Crystal & Space group & Method & Result \\
\hline
YHfRu$_{2}$ & P4/mmm & r²SCAN & DOS at the Fermi level 0.37 per eV per atom \\
Ba$_{2}$MnHfTe$_{5}$ & Cmc2$_{1}$ & r²SCAN+rVV10 & energy above the convex hull 38 meV/atom; atomization energy per atom 4.38 eV per atom; volumetric mass density 6.19 g/cm^3; DFT+SOC formation energy -1.360 eV per atom \\